Simulation summary

vdW-DF-cx run on Sb, sheet finished: work function φ = 3.9 eV
LDA run on NbWS4, sheet, +1% biaxial strain in its plane finished: work function φ = 6.1 eV
rVV10 run on PdTaNbSe6, 2D slab finished: work function φ = 5.2 eV
WC run on HfTaSe4, 2D slab, biaxial in-plane strain ε = +2% finished: work function φ = 5.1 eV
PBE run on vanadium diselenide, 2D slab, constrained to the NbSe2 lattice finished: work function φ = 5.2 eV
LDA run on TaSnS4, 2D slab, constrained to the TaSnSe4 lattice finished: work function φ = 6.0 eV
PBEsol run on TiPO3, 2D slab finished: work function φ = 4.5 eV
PBE run on TaSTe, sheet, +1% biaxial strain in its plane (remark: doubtful) finished: work function φ = 4.1 eV